Simulation summary

At the r²SCAN level, PdTeO3 (P21/m) shows an electron effective mass of 0.64 m_e.

According to GGA-PBEsol, Ga3Al2B3P8 (P222) has an electron effective mass of 0.39 m_e.

According to GGA-PBEsol, the cesium sodium copper sulfide CsNa2CuS2 (I4/mmm) has an electron effective mass of 0.34 m_e.

According to r²SCAN+D3(BJ), a two-dimensional crystal of 4H-AgI (P63mc) (N = 2 layers) has an electron effective mass of 0.35 m_e.

According to r²SCAN+D3(BJ), a two-dimensional crystal of tin zinc oxide Sn2ZnO3 (Pmn21) (N = 2 layers) has an electron effective mass of 0.57 m_e.

At the r²SCAN level, the beryllium zinc telluride BeZnTe2 (Cm) (remark: doubtful) shows an electron effective mass of 0.41 m_e.

At the r²SCAN level, LiNaTeF6 (P312) shows an electron effective mass of 1.69 m_e.

At the HSE level, ordered Ga0.75Al0.25P0.5Sb0.125As0.375 (Cm) shows an electron effective mass of 0.13 m_e.

At the r²SCAN level, ordered Hg0.4Zn0.6Te (R3m) shows an electron effective mass of 0.05 m_e.

At the r²SCAN level, Al4Te5S (Cm) shows an electron effective mass of 0.37 m_e.

At the GGA-PBEsol level, PbSnSb2O4Cl2 (Amm2) shows an electron effective mass of 0.33 m_e.

At the r²SCAN level, ordered AuBr0.5I0.5 (P42cm) shows an electron effective mass of 0.50 m_e.

According to r²SCAN, ordered AlAs0.4Sb0.6 (Cm) (remark: doubtful) has an electron effective mass of 0.38 m_e.

According to r²SCAN+D3(BJ)-ATM, the yttrium tin telluride Y2SnTe4 (C2/m) (remark: doubtful) has an electron effective mass of 0.30 m_e.

At the HSE06+D3(BJ) level, a two-dimensional crystal of ScOBr (Pmmn) (N = 2 layers) shows an electron effective mass of 1.05 m_e.

At the r²SCAN level, Al4CdSb3AsSe (Pm) shows an electron effective mass of 0.15 m_e.

At the GGA-PBEsol level, the lithium strontium tantalum oxide LiSr4Ta3O12 (Im-3m) shows an electron effective mass of 0.67 m_e.

According to r²SCAN+rVV10, Ge6SnSe8 (R-3) has an electron effective mass of 0.68 m_e.

According to PBEsol+D3(BJ), Mg6Se4TeS (Cm) has an electron effective mass of 0.20 m_e.

According to r²SCAN, ordered Li3PTe3.5Se0.5 (Pm) has an electron effective mass of 0.76 m_e.

At the HSE06+D3(BJ) level, a sheet of InGa2TeSe2 (Cm) (2 layers) shows an electron effective mass of 0.16 m_e.

According to LDA+SOC, a sheet of SbTeCl (P3m1) (1 layer) has an electron effective mass of 0.14 m_e.

At the r²SCAN+D4 level, the gallium aluminum selenide GaAlSe3 (Cmc21) shows an electron effective mass of 0.40 m_e.

According to HISS, ordered InSe0.5S0.5 (P63mc) has an electron effective mass of 0.16 m_e.

At the MS1 level, CdPb2SeTe2 (P3m1) (remark: doubtful) shows an electron effective mass of 0.19 m_e.

At the optB88-vdW level, ordered Mg0.5Zn0.5Se (Pna21) shows an electron effective mass of 0.15 m_e.

At the HSE06+D3 level, a two-dimensional crystal of ScSeCl (Pmmn) (N = 3 layers) shows an electron effective mass of 2.17 m_e.

According to GGA-PBEsol, the calcium niobium nitride Ca2NbN3 (C2/c) has an electron effective mass of 0.49 m_e.

At the r²SCAN+D3(BJ) level, a two-dimensional crystal of strontium tin iodide Sr2SnI6 (C2/m) (N = 2 layers) shows an electron effective mass of 0.51 m_e.

According to LDA, Cs2KRbTe6 (Cm) has an electron effective mass of 0.55 m_e.

According to r²SCAN+D3(BJ), the lithium cadmium iodide LiCdI3 (C2/m) has an electron effective mass of 0.37 m_e.

At the GGA-PBEsol level, MgHf2O5 (Cmcm) shows an electron effective mass of 0.48 m_e.